Calculated properties

According to GGA-PBEsol, Mg3CdF8 (P2/m) has a configurational energy (Pmmm ordering taken as zero) of -12.42 meV/atom.

According to PET-MAD-S 1.6 (machine-learned potential), AlIn$_{3}$Sc$_{2}$N$_{6}$ (Fmmm) (50% unlike-species pairs, Fmmm ordering) has a configurational energy (Pmmm ordering taken as zero) of -5.659 meV/atom.